- trigonal Cu2NaKTeSe [P-3m1]: PET-MAD-S 1.6 (machine-learned potential) heat of formation -0.71 eV/atom